| Crystal | Case | Theory | Remark | Result |
|---|---|---|---|---|
| crystalline Zr3HfN4 on top of amorphous Al2O3, with 2 O/nm² at the interface | - | r²SCAN with HSE06 band edges | a learned potential made the glass; doubtful | Schottky barrier to the valence band 4.612 eV |
| orthorhombic Sb2Se3(100) on SnSe(010) (Cmcm) | - | r²SCAN+rVV10 | - | work of interfacial separation 0.30 J/m^2; shortest interatomic distance across the interface 3.18 Å; interfacial dipole 0.01 eV |
| TaN on ZnTe(110) | - | r²SCAN with HSE06 band edges | this method failed a lab check: a barrier's change between two contacts on one III–V crystal; this method failed a lab check: a barrier's change between two nitrides or other such compounds on Si or Ge | Schottky barrier to the conduction band 0.92 eV; Schottky barrier to the valence band 1.04 eV |
| ScAg/CdSe(10-10) | - | r²SCAN with HSE06 band edges | this method failed its lab check | Schottky barrier to the conduction band -0.26 eV; Schottky barrier to the valence band 1.68 eV |
| Br as an interstitial at the interface of Si on Si0.75Ge0.25(001) | 1.66×10¹⁴ per cm² | HSE06 | the alloy is an ordered stand-in | E_seg (relative to bulk Si0.75Ge0.25) 0.00 eV; energy of segregation from the silicon interior to the interface -0.04 eV; partitioning energy (bulk Si minus bulk Si0.75Ge0.25) 0.04 eV |
| tetragonal FePd(001) on hexagonal ZnO(11-20) | - | r²SCAN+rVV10 | - | shortest interatomic distance across the interface 1.95 Å; interfacial dipole -0.22 eV |
| cubic SrF2(111) on cubic NiAl(111) | - | r²SCAN+rVV10 | this method missed its lab check | total (electronic + ionic) out-of-plane dielectric constant of the film 6.38 |
| Cmcm CrB(010) on F-43m SiC(100) | - | r²SCAN+rVV10 | - | shortest interatomic distance across the interface 1.55 Å; interfacial dipole -1.41 eV |
| TiSi2(001) (Cmcm) on orthorhombic MgB4(001) | - | r²SCAN+rVV10 | - | shortest interatomic distance across the interface 2.01 Å; interfacial dipole 0.05 eV |
| tetragonal Mn2Au(001)/pyroxene-type BiGaO3(001) | - | r²SCAN+rVV10 with HSE06 band edges | this method failed a lab check: a barrier's change between two metals on one substrate | Schottky barrier to the conduction band 0.44 eV; Schottky barrier to the valence band 2.50 eV |
| Mo3Si/Si(111), with interfacial Au | - | r²SCAN with HSE06 band edges | this method failed its lab check | Schottky barrier to the conduction band 0.16 eV; Schottky barrier to the valence band 0.96 eV |
| Cu3Au(111) on MgO(110) (rock salt structure) | - | r²SCAN+rVV10 with HSE06 band edges | - | Schottky barrier to the conduction band 3.19 eV |
| rhombohedral NiS(02-21) on tetragonal Ca2ZnN2(001) | - | r²SCAN+rVV10 | this method failed a lab check: work of separation | work of interfacial separation 1.18 J/m^2 |
| Fm-3m HfN(100) on Pmc21 InGaN2(010) [wurtzite (10-10)] | - | r²SCAN+rVV10 | - | shortest interatomic distance across the interface 2.07 Å; interfacial dipole -1.83 eV |
| Ag(111) on YB6(111) (calcium hexaboride structure) | - | r²SCAN+rVV10 | - | work of separation (WoS) 1.37 J/m^2; work of adhesion (limited to the metal's work of cohesion) 1.37 J/m^2; contact angle 84 deg; interfacial separation 2.09 Å |
| Ga(010) in contact with BaO-terminated BaZrO3(001) | - | r²SCAN+rVV10 | this method failed a lab check: a work of adhesion's change between two substrates | work of separation (WoS) 1.19 J/m^2; work of adhesion (limited to the metal's work of cohesion) 1.19 J/m^2; contact angle 96 deg |